{"formula": "monoclinic ScVAs2I2", "sg": "Cm, #8", "xc": "vdW-DF-cx", "net magnetic moment [μB/atom]": 0.33}
{"formula": "trigonal Ge2VSbTe5", "sg": "P3m1, #156", "case": "+0.8% biaxial strain in the (0001) plane", "xc": "hybrid DFT (HSE06)", "net magnetic moment [μB/atom]": 0.22}
{"formula": "monoclinic NaCo5O3F5", "sg": "Cm, #8", "case": "+3% uniaxial strain along [010]", "xc": "DFT-PBE", "remark": "not the ground state", "net magnetic moment [μB/atom]": 1.07}
{"formula": "orthorhombic niobium molybdenum oxide NbMoO5", "sg": "Amm2, #38", "case": "+2.4% biaxial strain in the (001) plane", "xc": "DFT-PBEsol", "net magnetic moment [μB/atom]": 0.09}
{"formula": "FePtNi2", "sg": "Pmm2", "case": "+1.5% uniaxial strain along [100]", "xc": "PW91", "net magnetic moment [μB/atom]": 1.18}
{"formula": "Co", "sg": "Fm-3m", "xc": "DFT (r2SCAN)", "net magnetic moment [μB/atom]": 1.82, "observed": "saturation moment per atom = 1.7 μB (fcc, bulk phase value)"}
{"formula": "cubic intermetallic TaVCo4", "sg": "F-43m, #216", "case": "-3.6% uniaxial strain along [001], other dimensions held", "xc": "DFT (LDA)", "remark": "doubtful", "net magnetic moment [μB/atom]": 0.00}
{"formula": "MoFe2B4", "sg": "Immm", "case": "-1% uniaxial strain along [010]", "xc": "DFT (LDA)", "net magnetic moment [μB/atom]": 0.18}
{"formula": "cubic zirconium vanadium carbide Zr3VC4", "sg": "Pm-3m, #221", "case": "on the lattice of Zr3TaC4", "xc": "DFT (LDA)", "net magnetic moment [μB/atom]": 0.00}
{"formula": "cubic intermetallic LaFe2", "sg": "Fd-3m, #227", "case": "spins ferromagnetic", "xc": "DFT (r2SCAN)", "net magnetic moment [μB/atom]": 1.30}
{"formula": "tetragonal intermetallic SrMnBi2", "sg": "I-4m2, #119", "case": "+0.75% uniaxial strain along [110]", "xc": "DFT-PBEsol", "net magnetic moment [μB/atom]": 0.00}
{"formula": "orthorhombic iron telluride FeTe", "sg": "Cmme, #67", "case": "+1.2% biaxial strain in the (001) plane", "xc": "DFT (LDA)", "net magnetic moment [μB/atom]": 0.00}
{"formula": "hexagonal intermetallic NiAg", "sg": "P-6m2, #187", "xc": "DFT-PBEsol", "remark": "doubtful", "net magnetic moment [μB/atom]": 0.12}
{"formula": "cubic intermetallic RePtNiGa", "sg": "F-43m, #216", "xc": "DFT (r2SCAN)", "remark": "not the ground state", "net magnetic moment [μB/atom]": 0.46}
{"formula": "orthorhombic tantalum zirconium titanium oxide Ta2ZrTiO8", "sg": "Pmm2, #25", "xc": "SCAN", "net magnetic moment [μB/atom]": 0.09}
{"formula": "CdCl2-type NiCl2", "xc": "rev-vdW-DF2", "net magnetic moment [μB/atom]": 0.00}